formula, space group, case, theory, remark, energy of formation [eV]
orthorhombic PtRhRuNb, Pmmm, "neutral vacancy on the Rh sublattice, 32-atom cell, from the pure elements", r²SCAN+SOC, doubtful: it includes the strain energy of another functional's geometry, 2.81
rhombohedral Al6GaAs6Sb, R3m, "neutral vacancy on the As sublattice (site 1 of 6), 42-atom cell, from the pure elements", r²SCAN, doubtful, 3.61